DFT results

ordered Ga0.5Al0.5As [Cm], neutral Al vacancy, simulation box of 40 atoms / DFT (r2SCAN) / density of states within about 0.4 eV of the Fermi level 0.389 states/eV per atom